Calculated properties

We ran HSE06-D3(BJ)//r2SCAN+rVV10 on the reaction C4H10O3P* + H2O → BuPO3H2 + OH* at a full inhibitor layer of butylphosphonic acid (bound by BuPO3H2 + OH* → PC4H10O3* + H2O; 3.4 per nm²) on OH-terminated amorphous TiO2 (4.1 OH nm⁻²) (1.46 nm² of surface per supercell) (remark: r2SCAN+rVV10 missed its lab check on layers' densities and losses; an unconfirmed saddle; one patch of a glass that a learned potential made; the products lie above the transition state; the saddle covers only an earlier part of the step; the saddle covers only part of the step; the top comes before the co-reactant splits) and found that its activation barrier from the adsorbed state is 0.74 eV and its transition-state energy relative to the separated reactants is 0.14 eV.
We ran HSE06-D3(BJ)//r2SCAN+rVV10 on the reaction BH3(g) → BH2* + H* (dissociative adsorption) at the two atoms of one dimer (bare Si and bare Si) on otherwise Br-covered Si(001)-2×1 (2.36 nm² cell) (remark: r2SCAN+rVV10 missed its lab check on barriers; a higher saddle may lie on the way; the saddle covers only a later part of the step) and found that its activation barrier from the start of the path is 0.04 eV, its transition-state energy relative to the separated reactants is -2.23 eV and its reverse barrier is 0.04 eV.
We ran r2SCAN+rVV10 on the reaction CF3COOH → C2OF3* + O* + H* (in which further bonds part too) on bare Mo(110) (1.12 nm² cell) (remark: this method missed its lab check on barriers) and found that its activation barrier from the adsorbed state is 0.65 eV and its transition-state energy relative to the separated reactants is -1.74 eV.
We ran rev-vdW-DF2//r2SCAN+rVV10 on the reaction O-H* + HfCpCl3 → O-HfCl3* + CpH (HfCpCl3 = trichloro(cyclopentadienyl)hafnium) on amorphous MoO3 with 4.1 OH per nm² (a model of molybdenum's native oxide) (1.46 nm² cell) (remark: r2SCAN+rVV10 missed its lab check on barriers; one patch of a glass that a learned potential made) and found that its activation barrier from the adsorbed state is 1.41 eV and its transition-state energy relative to the separated reactants is 0.46 eV.
When the etch step *Mg + *OH + HBr(g) → *Mg-Br + H2O(g) (HBr turning OH into H2O; once the site has reacted with 1 HBr) on bare (100)-oriented MgO substrate (simulation box with 1.41 nm² in-plane area) is calculated with HSE06-D3(BJ)//r2SCAN+rVV10 (remark: not checked against measurements; a barrierless path may exist), the activation energy from the adsorbed state is 1.00 eV, the transition-state energy relative to the separated reactants is 0.24 eV, the reverse barrier from the adsorbed products is 0.07 eV and the overall barrier height (greatest energy of any state above any preceding one, desorption steps included) is 1.06 eV.
We ran rev-vdW-DF2//r2SCAN+rVV10 on the reaction AlMe2(OiPr) → AlMe2* + OiPr* (AlMe2(OiPr) = isopropoxodimethylaluminium) on pristine Cu(111) (0.88 nm² of surface per supercell) (remark: r2SCAN+rVV10 missed its lab check on barriers) and found that its activation barrier from the adsorbed state is 0.82 eV and its transition-state energy relative to the separated reactants is -0.31 eV.
When the reaction SiMe3(NHSiMe3) → SiMe3* + NHSiMe3* (SiMe3(NHSiMe3) = hexamethyldisilazane) on pristine Ru(0001) (1.01 nm² of surface per supercell) is calculated with r2SCAN+rVV10 (remark: this method missed its lab check on barriers; from a constrained structure, not a true saddle), the activation barrier from the adsorbed state is 0.29 eV and the transition-state energy relative to the separated reactants is -0.77 eV.
When the reaction O-[C3H9Si]* + Hf(OtBu)4 → O-Hf(OtBu)3* + [C3H9Si]OtBu (Hf(OtBu)4 = tetrakis(tert-butoxo)hafnium) at a full inhibitor layer of (dimethylamino)trimethylsilane (bound by SiMe3(NMe2) + H* → SiC3H9* + C2H7N; 2.5 per nm²) on OH-terminated amorphous HfO2 (6.7 OH nm⁻²) (1.19 nm² of surface per supercell) is calculated with r2SCAN+rVV10 (remark: not checked against measurements; crowded by its periodic images; one patch of a glass that a learned potential made), the activation barrier from the adsorbed state is 2.06 eV.